First-principles data

Q: What does r2SCAN give for monoclinic MoHf3AlScN6 (C2)?
A: The formation energy per atom is -1.61 eV atom⁻¹.

Q: What does r2SCAN give for orthorhombic W2NbB(061) surface (Cmcm)?
A: The electron work function is 4.98 eV.